r²SCAN+rVV10 gives PdHfTe₂ in P2₁/c an avg. Bader vol. (Pd) of 19.4 Å^3, an avg. Bader vol. (Hf) of 14.3 Å^3 and an avg. Bader vol. (Te) of 36.9 Å^3.
r2SCAN meta-GGA predicts that YZr₂In in Cmcm has an avg. Bader vol. (Y) of 19.1 Å^3, an avg. Bader vol. (Zr) of 22.2 Å^3 and an avg. Bader vol. (In) of 39.8 Å^3.
r²SCAN+rVV10 predicts that CsAsSe₂ in P2₁/c has a shortest As–Se distance of 2.31 Å and a shortest Cs–Se distance of 3.62 Å.
r²SCAN+rVV10 predicts that Tl₂Cu₂Hf₃Se₈ in C2/m has a calculated direct gap E_g,dir with spin-orbit coupling included of 0.84 eV.
r2SCAN meta-GGA gives EuGa₂ in P6/mmm a per-atom electron population of the occupied Ga(4p) states of 2.2 and a Ga 4p-band center vs. E_F (occupied states) of -2.26 eV.
r2SCAN meta-GGA gives L11 CoPt in R3̄m a formation energy per atom of -0.05 eV per atom. Measurements on CoPt (P4/mmm) find a formation enthalpy of -26.8 kJ/mol (ordered).
r2SCAN meta-GGA predicts that Zr₂Pd₄Al₃ in C2/m has a volume-normalized absorption cross section of a small nanosphere in water (400–700 nm) of 15 μm²/μm³ and a volume-normalized absorption cross section of a small nanosphere in water (700–1350 nm) of 6.7 μm²/μm³.
r2SCAN meta-GGA gives Ga₄As₃P in P4̄3m a K/G of 1.52, a speed of sound (longitudinal) of 5.33 km/s, a shear-wave speed c_s of 3.16 km/s, an average speed of sound of 3.50 km/s, a θ_D of 371 K and a minimum lattice thermal conductivity κ_min of 0.82 W/(m K).
r²SCAN+U predicts that TlMgCrF₆ in Ima2 has a hole eff. mass (a direction) of 9.9 m_e.
r²SCAN+U shifted to the HSE06 gap predicts that La₂FePdO₆ in C2/m has a calculated E_onset − E_g of 0.39 eV, a direct absorption onset at α = 10 μm⁻¹ of 3.11 eV, a direct optical absorption coefficient α at λ = 589 nm of 5.6 per μm and a maximum theoretical PV efficiency for a 0.5-micrometer-thick absorber (direct absorption only) of 18.5 %.
r²SCAN+rVV10 gives WMoTeSeS₂ in P3m1 a CIE 1976 lightness of 71, a CIELAB red-green coordinate a* of -1, a CIELAB b* (+ yellow, − blue) of -2 and a colour coordinate C* (CIELAB) of 2.
r²SCAN+rVV10 gives BaCu₂InSe₄ in I4̄2m an EFG V_zz (Ba) of -2.29 ×10²¹ V/m², a barium electric field gradient (EFG) asymmetry parameter of 0.00, a Ba NQCC (absolute value) of 13.1 MHz, a highest-frequency Ba NQR line of 6.54 MHz, an EFG V_zz (Cu) of 1.95 ×10²¹ V/m² and a copper electric field gradient (EFG) asymmetry parameter of 0.00.
r²SCAN+U gives Ba₂YCu₂F₁₁ in P3₂ a V/N of 14.2 Å3/atom.
r2SCAN meta-GGA predicts that Sr₅PdAu₂ in I4/mcm has a N_4d(E_F) of Sr in states/(eV·Sr atom) of 0.62, a N_4d(E_F) of Pd in states/(eV·Pd atom) of 0.12 and a N_5d(E_F) of Au in states/(eV·Au atom) of 0.043.
r2SCAN meta-GGA gives LaRuO₄F in C2/m a per-atom electron population of the occupied La(5d) states of 1.0, a La 5d-band center vs. VBM (occupied states) of -4.52 eV, a per-atom electron population of the occupied La(4f) states of 0.2, a La 4f-band center vs. VBM (occupied states) of -3.54 eV, a per-atom electron population of the occupied Ru(4d) states of 5.4 and a Ru 4d-band center vs. VBM (occupied states) of -5.75 eV.
r²SCAN+rVV10 predicts that CsK₂BiCl₆ in C2/c has a calculated direct gap E_g,dir with spin-orbit coupling included of 3.19 eV.